Simulation summary

Within the RPA on the rivals' mixture (on r2SCAN's orbitals), Ca2OsH6 in Fm-3m is found to have an energy above the rivals' mixture by the RPA of -194 meV per atom.